DFT results

ThCr2Si2-type LaCo$_{2}$Si$_{2}$ (I4/mmm)
functional: r2SCAN
modulus of rigidity (G): 82.2 GPa
elastic modulus (E): 201 GPa

BaGd$_{2}$PdO$_{5}$ (P4/mbm)
functional: r2SCAN
modulus of rigidity (G): 65 GPa
elastic modulus (E): 170 GPa

half-Heusler YNiBi (F$\bar{4}$3m)
functional: r2SCAN
modulus of rigidity (G): 55 GPa
elastic modulus (E): 136 GPa

VAlB (Cmcm)
functional: PBE
modulus of rigidity (G): 133.6 GPa
elastic modulus (E): 319 GPa

Sb$_{2}$O$_{3}$ (P2$_{1}$)
functional: r2SCAN+rVV10
modulus of rigidity (G): 13 GPa
elastic modulus (E): 33 GPa

ZrTeI (F$\bar{4}$3m)
functional: r2SCAN+rVV10
modulus of rigidity (G): 18 GPa
elastic modulus (E): 47 GPa

BaCeO$_{3}$ (Pnma), spin polarisation off
functional: r2SCAN
modulus of rigidity (G): 50.8 GPa
elastic modulus (E): 134 GPa

AgHgAsSe$_{3}$ (Cc)
functional: r2SCAN+rVV10
modulus of rigidity (G): 15 GPa
elastic modulus (E): 40 GPa

ScBC (P6$_{3}$/mmc)
functional: PBE
modulus of rigidity (G): 213 GPa
elastic modulus (E): 485 GPa

GdSb$_{2}$ (Cmce)
functional: r2SCAN+rVV10
modulus of rigidity (G): 34 GPa
elastic modulus (E): 87 GPa

Ba2PbPtO6 (Fm-3m, cubic)
functional: PBE
modulus of rigidity (G): 51.9 GPa
elastic modulus (E): 130 GPa

Ti$_{2}$RuAu$_{2}$ (I4/mmm), spin polarisation off
functional: r2SCAN
modulus of rigidity (G): 44 GPa
elastic modulus (E): 122 GPa